According to HSE06, Bi substituting for Ta in Ta2O5 in Cmmm (8.33% Bi) has a lattice parameter a of 3.851 Å, a unit cell dimension b of 13.08 Å, a length of lattice vector c of 3.858 Å, an average distance from the impurity site to the 6 nearest atoms of 2.056 Å and a change in average atomic volume of 1.102 %. According to r²SCAN, the point defect V_Ni^0 in Sc5Ni2Bi in I4/mcm (32-atom cell) has a density of electronic states g(E) within roughly 0.4 eV on either side of the Fermi level of 0.993 states/eV per atom.